Computed values

At the LAK on r²SCAN geometries level, an O atom (bonded to 2 In and 1 Ga; 3.53 Å from the defect) at interstitial H (charge +1; as a hydroxyl; nearest metals Ga at 2.3 Å, In at 2.5 Å, Ga at 2.5 Å, Zn at 2.6 Å and Ga at 2.7 Å) in melt-quenched amorphous InGaZnO4 (quench rate 270 K/ps) (remark: such values missed their lab check; a learned potential made the glass) shows a ¹⁷O NMR quadrupolar coupling parameter C_Q of 5.30 MHz.